First-principles data

## alpha-quartz SiO2, yttrium atom occupying a silicon lattice site (Y_Si), charge -1, atom: O with 1 Si at 1.57 Å and 1 Y at 2.09 Å, 2.1 Å from the defect
HSE06 ΔSCF on r2SCAN geometries results
remark: such values missed their lab check
O 1s core-electron binding energy shift (ΔCEBE) relative to the pristine lattice: -2.92 eV

## non-crystalline InGaZnO4 formed by cooling at 3 kelvin per picosecond, In atom (with a share of the trapped electrons; neighbours O at 2.09, 2.22, 2.32 and 2.33 Å; nearest metal Zn at 2.49 Å; 3.37 Å from the defect) at interstitial H (charge -1; as a hydroxyl; nearest metals Ga at 2.3 Å, Zn at 2.5 Å, Zn at 2.6 Å, In at 3.0 Å and Zn at 3.1 Å)
LAK ΔSCF on r2SCAN geometries results
remark: not checked against measurements; a learned potential made the glass; it may ionize in a larger cell; metals trap two of the electrons, and in HSE06 such forms are almost never as stable as charge +1; without the cell's charged background, about 0.2 eV higher per unit of positive charge
ΔEB(In 3d) with respect to the pristine-film In average: -0.59 eV